{"formula": "gas-phase ligand exchange W((CH3)3CN)2(N(CH3)2)2 + SiH2Cl2 → W((CH3)3CN)2(N(CH3)2)Cl + SiH2ClN(CH3)2", "xc": "PBE0-D3(BJ)//ωB97X-D3(BJ)", "remark": "not checked against measurements", "ΔH‡ (298 K, singlet path, vs. separated reactants) [kJ/mol]": 3.1}
{"formula": "GeH3OH + H2O → GeH2(OH)2 + H2 (gas-phase protonolysis)", "xc": "PW6B95-D3(BJ)//ωB97X-D3(BJ)", "remark": "the same calculation in ωB97M-V missed its lab check on activation energies", "ΔH‡ (298 K, singlet path, vs. separated reactants) [kJ/mol]": 156.8}